HSE06 ΔSCF run on amorphous ZrO2 on amorphous Al2O3, Al atom (bonded to 4 O at 1.76 to 1.95 Å and 1 Zr at 3.20 Å; 1.8 Å from the defect's centre; 1.0 Å into the amorphous Al2O3 from the interface) at an O vacancy (charge +1; spin moment 1 μB; 0.5 Å into the amorphous Al2O3 from the interface) in a stack (remark: atoms' shifts narrowly missed their lab check; one small model of the interface; the mean of any spin-split line; includes a move of the unpaired electrons, which photoemission may not show; the frozen core made Al's shifts 12% off in test molecules) finished: core-level Al 2p binding-energy shift (relative to the same atom without the defect) = -0.42 eV
DFT-r2SCAN run on In-Ga-Zn oxide (amorphous, 3:1:1 metal atomic ratio), In atom (bonded to 5 O; 4.00 Å from the defect) at an O vacancy (charge 0; the missing O was bonded to 2 In and 2 Zn; nearest metals Zn at 1.5 Å, In at 1.9 Å, In at 2.3 Å, Zn at 2.3 Å and Zn at 3.5 Å) (remark: such values missed their lab check, which had only other elements; a learned potential made the glass; it may ionize in a larger cell) finished: quadrupole coupling C_Q of ¹¹⁵In = 192 MHz, field-gradient asymmetry η = 0.46
PBE0-D3(BJ)//ωB97X-D3(BJ) run on gas-phase abstraction Sc(MeCp)3 + CH3 → Sc(cyclo[C(CH2)CHCHCHCH])(MeCp)2 + CH4 (remark: the same calculation in ωB97M-V missed its lab check on transition metals' reaction enthalpies) finished: reaction enthalpy at 298 K = -94.0 kJ/mol
r²SCAN+rVV10 run on bilayer of BiTeBr (Br-Bi-Te from the bottom) on BiTeBr (Te-Bi-Br from the bottom) in AbC CbA stacking, stacking written from the bottom layer up, anion sites capitalized (remark: not checked against measurements) finished: energy relative to AbC AcB stacking = 76.88 meV per unit cell, interlayer spacing between the facing atomic planes = 3.774 Å